First-principles data

BaBe5 (P6/mmm) by PBEsol -> density 3.65 g/cm³, energy above competing phases 436 meV/atom, states at Fermi level 0.37 per eV per atom
Cu3Ta7O19 (P21/m) by r²SCAN+U -> density 8.58 g/cm³, energy above competing phases 9 meV/atom
Ga3 In2 N1 O6 (Pmma) by r2SCAN -> density 6.58 g/cm³, energy above competing phases 18 meV/atom, cohesive energy 4.66 eV/atom
Ca1 N2 O6 Y6 (Fm-3m) by r2SCAN -> density 5.30 g/cm³, energy above competing phases 108 meV/atom, cohesive energy 6.57 eV/atom, states at Fermi level 0.16 per eV per atom
N4 Si1 Sr2 Ti1 (Pca2_1) by r2SCAN -> density 4.43 g/cm³, energy above competing phases 92 meV/atom, cohesive energy 5.42 eV/atom
Ac2 O3 (Pnma) by r2SCAN -> density 9.38 g/cm³, energy above competing phases 80 meV/atom, cohesive energy 6.62 eV/atom [expt.: Ac2 O3 (hexagonal, P-3m1): density 9.19 g/cm³ (293 K)]
Fe1 O2 Zn1 (Fdd2) by r²SCAN+U -> density 5.25 g/cm³, energy above competing phases 54 meV/atom
ScMgB4 (Pmma) by r2SCAN -> density 3.18 g/cm³, energy above competing phases -7 meV/atom, cohesive energy 5.64 eV/atom, states at Fermi level 0.14 per eV per atom
IrV3O8 (Pmmm) by r²SCAN+U -> density 6.49 g/cm³, energy above competing phases 34 meV/atom, states at Fermi level 0.27 per eV per atom
A15 Nb3Sb by PBEsol -> density 9.26 g/cm³, states at Fermi level 0.39 per eV per atom [expt.: density 9.126 g/cm³ (β-W)]
B1 Be2 Cu1 S4 (I-42m) by r2SCAN -> density 3.21 g/cm³, energy above competing phases 0 meV/atom, cohesive energy 4.51 eV/atom
Al1 Ga3 K4 O8 (Pca2_1) by r2SCAN -> density 3.63 g/cm³, energy above competing phases 3 meV/atom, cohesive energy 4.60 eV/atom
Pd1 Sn1 Ti1 (P-4m2) by PBEsol -> density 7.88 g/cm³, energy above competing phases 38 meV/atom
Pt1 Si3 Y1 (I4mm) by r2SCAN -> density 7.08 g/cm³, energy above competing phases 75 meV/atom, cohesive energy 5.52 eV/atom, states at Fermi level 0.29 per eV per atom
La1 O4 Ta1 (Cmc2_1) by r2SCAN -> density 7.76 g/cm³, cohesive energy 7.39 eV/atom
N4 Ra1 (Pnma) by r2SCAN -> density 5.38 g/cm³, energy above competing phases 52 meV/atom, cohesive energy 4.40 eV/atom, states at Fermi level 0.41 per eV per atom